TbMg (110)/ZrSi2 (001) junction by r²SCAN+rVV10 => work of separation 2.45 J/m², shortest distance across 2.59 Å, contact potential -0.78 eV
LaRu2 (100)/BaTe (100) junction by r²SCAN+rVV10 (remark: this method failed a lab check: work of separation) => work of separation 1.13 J/m²
cubic C (100)/Y2GeO5 (110) junction by r²SCAN+rVV10 => work of separation 1.83 J/m², shortest distance across 1.39 Å, interface dipole 1.57 eV
TiCoSb (110)/LaScO3 (001) junction by r²SCAN+rVV10 => work of separation 2.32 J/m², shortest distance across 1.88 Å, interface dipole 1.38 eV
Hf5Al3N (10-10)/ZrOS (110) junction by r²SCAN+rVV10 (remark: this method failed a lab check: work of separation) => work of separation 1.92 J/m²
cubic GeTe (100)/PrOBr (001) junction by r²SCAN+rVV10 => work of separation 0.38 J/m², shortest distance across 3.21 Å, interface dipole 0.04 eV
Fm-3m MgSe(100) on R-3m KLaS2(10-14) by r²SCAN+rVV10 => work of separation 0.46 J/m², shortest distance across 2.59 Å, interface dipole 0.97 eV
YPd3 (111)/ZnO2H2 (010) junction by r²SCAN+rVV10 (remark: this method failed a lab check: work of separation) => work of separation 1.65 J/m²